wurtzite Si0.5Ge0.5, +2.4% biaxial strain in the (0001) plane by Tersoff (force field) -> lowest zone-centre optic mode frequency (negative when imaginary) 120.0 cm^-1
ZnSnO2 (P4mm, #99) by SevenNet-l3i5+D3(BJ) (machine-learned potential) -> lowest zone-centre optic mode frequency (negative when imaginary) -147.5 cm^-1
BiCrO3 (R32), -2% uniaxial strain along [0001] by PBEsol -> lowest zone-centre optic mode frequency (negative when imaginary) 80.62 cm^-1
zinc metastannate (ZnSnO3) (C2/m, #12) by PBEsol -> lowest zone-centre optic mode frequency (negative when imaginary) 72.64 cm^-1